dissociation of an isolated TaCl4I molecule into TaCl3I and Cl⁻ upon capture of a free electron
functional: CCSD(T)//ωB97X-D3(BJ)
remark: not checked against measurements
E_th (thermochemical, 0 K): 0.02 eV